Simulation summary

| crystal | space group | case | theory | remark | calculated VBM–CBM gap [eV] |
|---|---|---|---|---|---|
| (010)-oriented wurtzite-derived ZnTiN2 surface | - | 6.5 Å film | HSE06 hybrid DFT | - | 2.85 |
| ZrReS4 | C2/m, no. 12 | - | r2SCAN meta-GGA | doubtful: the cells may differ in a second way, such as a distortion that only some of them made, so their differences needn't come from the stated change | 0.00 |
| Ba2H3I | P-3m1, no. 164 | - | DFT-LDA | - | 2.04 |
| (11-20)-oriented RuRh2 surface | P-3m1, no. 164 | 5.3 Å film | BLYP | - | 0.00 |